DFT results

At the RPBE+D4 level, Ti diffusion in the Ru bulk (remark: the same calculation in r2SCAN missed its lab check) shows an energy of substitutional Ti above the most favourable Ti configuration there of 0.00 eV and an E(Ti_Ru + V_Ru pair) − E(most stable Ti state there) of 3.20 eV.
According to DFT-PBEsol, diffusion of Ti along the coincidence interface between Rh(111) and N-terminated TiN(111) (16:13 lattice match, 13.9° rotation, strains of -0.4% and -0.4% in TiN) (remark: the same calculation in r2SCAN missed its lab check; an idealized interface) has an energy of substitutional Ti above the most favourable Ti configuration there of 0.00 eV and an E(Ti_Rh + V_Rh pair) − E(most stable Ti state there) of 0.69 eV.